With HSE06, we obtain for Mn on Sn's site in amorphous ZnSnO3 (mean over sites) (remark: this method missed its lab check; a learned potential made the glass) a vertical charge transition level above the VBM, charge -1 to 0 of 0.25 eV, an E$_C$ − E$_t$, vertical transition -1 → 0 of 2.25 eV, a vertical charge transition level above the VBM, charge -2 to -1 of 1.61 eV and an E$_C$ − E$_t$, vertical transition -2 → -1 of 0.90 eV. Calculations on an Ag interstitial in amorphous O$_{0.6}$Sr$_{0.2}$Ti$_{0.2}$ (mean value for the sites sampled) with HSE06 (remark: this method missed its lab check; a learned potential made the glass; only 3 of 6 sites gave a value) yield a vertical charge transition level above the VBM, charge +3 to +2 of 2.20 eV and an E$_C$ − E$_t$, vertical transition +3 → +2 of 2.67 eV.